DFT results

Crystal; Space group; Case; Method; Remark; Result
Si; Fd-3m; ordered alloy with N on 1 of 16 Si sites, neutral Si15N cell of symmetry R3m, in shear on (111) along [11-2], other stresses relaxed; RPBE; "the structure may change to another form before the highest stress; the cell distorts with no load, and only one orientation of that was followed"; "shear stress based on instantaneous area at a shear strain γ of 33.7% 4.76 GPa; shear stress based on instantaneous area at a shear strain γ of 37.2% 4.40 GPa"
GaSb; F-43m, No. 216; pure shear stress on the (111) plane in the [-1-12] direction; RPBE; -; "shear stress based on instantaneous area at a shear strain γ of 1.4% 0.34 GPa; shear stress based on instantaneous area at a shear strain γ of 3.5% 0.86 GPa; shear stress based on instantaneous area at a shear strain γ of 7% 1.76 GPa; shear stress based on instantaneous area at a shear strain γ of 10.5% 2.68 GPa; shear stress based on instantaneous area at a shear strain γ of 14% 3.50 GPa; shear stress based on instantaneous area at a shear strain γ of 17.5% 4.22 GPa"
InP; F-43m, No. 216; ordered alloy with Al substituting for 1 of 8 In atoms, charge-neutral In7AlP8 cell with F-43m symmetry, sheared on the (111) plane in the [11-2] direction, remaining stresses relaxed to zero; PBEsol; -; "shear stress based on instantaneous area at a shear strain γ of 1.4% 0.36 GPa; shear stress based on instantaneous area at a shear strain γ of 3.5% 0.87 GPa; shear stress based on instantaneous area at a shear strain γ of 7% 1.63 GPa; shear stress based on instantaneous area at a shear strain γ of 10.5% 2.28 GPa; shear stress based on instantaneous area at a shear strain γ of 14% 2.82 GPa; shear stress based on instantaneous area at a shear strain γ of 17.5% 3.26 GPa"
ZnO; P63mc; wurtzite structure, under a constant hydrostatic pressure of 4 GPa, in shear on (0001) along [1-100], other stresses relaxed, stress and strain counted from the hydrostatic state; r²SCAN; -; "shear stress based on instantaneous area at a shear strain γ of 21% 6.06 GPa; shear stress based on instantaneous area at a shear strain γ of 24.5% 6.64 GPa; shear stress based on instantaneous area at a shear strain γ of 28% 7.06 GPa; shear stress based on instantaneous area at a shear strain γ of 31.5% 7.21 GPa; shear stress based on instantaneous area at a shear strain γ of 35% 7.06 GPa"
CdSe; F-43m, No. 216; pure shear stress on the (111) plane in the [11-2] direction; RPBE; -; "shear stress based on instantaneous area at a shear strain γ of 1.4% 0.15 GPa; shear stress based on instantaneous area at a shear strain γ of 3.5% 0.37 GPa; shear stress based on instantaneous area at a shear strain γ of 7% 0.69 GPa; shear stress based on instantaneous area at a shear strain γ of 10.5% 0.97 GPa; shear stress based on instantaneous area at a shear strain γ of 14% 1.21 GPa; shear stress based on instantaneous area at a shear strain γ of 17.5% 1.42 GPa"
Ge; Fd-3m; ordered alloy with Ga on 1 of 16 Ge sites, neutral Ge15Ga cell of symmetry F-43m, in shear on (111) along [11-2], other stresses relaxed; RPBE; -; "shear stress based on instantaneous area at a shear strain γ of 21% 4.60 GPa; shear stress based on instantaneous area at a shear strain γ of 24.5% 4.88 GPa; shear stress based on instantaneous area at a shear strain γ of 26.2% 4.91 GPa; shear stress based on instantaneous area at a shear strain γ of 28% 4.88 GPa; shear stress based on instantaneous area at a shear strain γ of 31.5% 4.71 GPa"
Ga2O3; R-3c, No. 167; corundum lattice, sheared along [-1100] on the (0001) plane, remaining stresses kept at zero; r²SCAN; past the first instability in r2SCAN; "shear stress based on instantaneous area at a shear strain γ of 17.5% 12.3 GPa; shear stress based on instantaneous area at a shear strain γ of 21% 13.3 GPa; shear stress based on instantaneous area at a shear strain γ of 22.8% 13.1 GPa; shear stress based on instantaneous area at a shear strain γ of 24.5% 12.7 GPa"
SnS2; P-3m1, No. 164; 1T, (0001)[2-1-10] shear deformation, relaxed-stress conditions for all other components; r2SCAN+rVV10; the indices depend on the axes' setting, which may be turned 180° about c from the usual one; "shear stress based on instantaneous area at a shear strain γ of 8.8% 0.43 GPa; shear stress based on instantaneous area at a shear strain γ of 10.5% 0.38 GPa"
Ni3Si; Pm-3m, No. 221; L1₂, (111) plane, [11-2] shear direction, other stresses zero; RPBE; past the first instability in r2SCAN; shear stress based on instantaneous area at a shear strain γ of 21% 6.61 GPa
HfS2; P-3m1, No. 164; 1T, (0001)[2-1-10] shear deformation, relaxed-stress conditions for all other components; optB88-vdW; the indices depend on the axes' setting, which may be turned 180° about c from the usual one; "shear stress based on instantaneous area at a shear strain γ of 1.4% 0.13 GPa; shear stress based on instantaneous area at a shear strain γ of 3.5% 0.30 GPa; shear stress based on instantaneous area at a shear strain γ of 5.2% 0.42 GPa; shear stress based on instantaneous area at a shear strain γ of 6.1% 0.45 GPa; shear stress based on instantaneous area at a shear strain γ of 7% 0.48 GPa; shear stress based on instantaneous area at a shear strain γ of 8.7% 0.50 GPa"
SrF2; Fm-3m, No. 225; C1 fluorite lattice, fully relaxed shear along [11-2] on the (111) plane; PBEsol; -; "shear stress based on instantaneous area at a shear strain γ of 1.4% 0.51 GPa; shear stress based on instantaneous area at a shear strain γ of 3.5% 1.27 GPa; shear stress based on instantaneous area at a shear strain γ of 7% 2.56 GPa; shear stress based on instantaneous area at a shear strain γ of 10.5% 3.84 GPa; shear stress based on instantaneous area at a shear strain γ of 14% 5.11 GPa; shear stress based on instantaneous area at a shear strain γ of 17.5% 6.36 GPa"
InAs; F-43m, No. 216; pure shear stress on the (001) plane in the [100] direction; r²SCAN; past the peak, where the crystal may have given way; shear stress based on instantaneous area at a shear strain γ of 31.5% 2.59 GPa
CuBe; Pm-3m, No. 221; pure shear stress on the (110) plane in the [001] direction; RPBE; -; "shear stress based on instantaneous area at a shear strain γ of 1.4% 1.65 GPa; shear stress based on instantaneous area at a shear strain γ of 3.5% 4.06 GPa; shear stress based on instantaneous area at a shear strain γ of 7% 7.77 GPa; shear stress based on instantaneous area at a shear strain γ of 10.5% 10.7 GPa"
PtAl2; Fm-3m, No. 225; fluorite-type, (001)[110] shear at a fixed pressure of 8 GPa, other stresses relaxed, stresses and strains counted from the 8 GPa hydrostatic state; PBEsol; past the first instability in r2SCAN; "shear stress based on instantaneous area at a shear strain γ of 10.5% 4.47 GPa; shear stress based on instantaneous area at a shear strain γ of 14% 5.44 GPa; shear stress based on instantaneous area at a shear strain γ of 15.8% 5.68 GPa; shear stress based on instantaneous area at a shear strain γ of 16.6% 5.73 GPa; shear stress based on instantaneous area at a shear strain γ of 17.5% 5.71 GPa; shear stress based on instantaneous area at a shear strain γ of 21% 5.96 GPa"
CdS; F-43m, No. 216; pure shear stress on the (111) plane in the [11-2] direction; RPBE; -; "shear stress based on instantaneous area at a shear strain γ of 21% 1.81 GPa; shear stress based on instantaneous area at a shear strain γ of 24.5% 1.99 GPa; shear stress based on instantaneous area at a shear strain γ of 28% 2.14 GPa; shear stress based on instantaneous area at a shear strain γ of 31.5% 2.30 GPa; shear stress based on instantaneous area at a shear strain γ of 35% 2.45 GPa; shear stress based on instantaneous area at a shear strain γ of 38.5% 2.59 GPa"
HfO2; Pca21, No. 29; polar orthorhombic structure with a > c > b, (001) plane sheared in the [100] direction, all other stresses relaxed to zero; PBEsol; -; "shear stress based on instantaneous area at a shear strain γ of 1.4% 1.34 GPa; shear stress based on instantaneous area at a shear strain γ of 3.5% 3.27 GPa; shear stress based on instantaneous area at a shear strain γ of 5.2% 4.75 GPa; shear stress based on instantaneous area at a shear strain γ of 6.1% 5.38 GPa; shear stress based on instantaneous area at a shear strain γ of 7% 5.92 GPa; shear stress based on instantaneous area at a shear strain γ of 7.9% 6.22 GPa"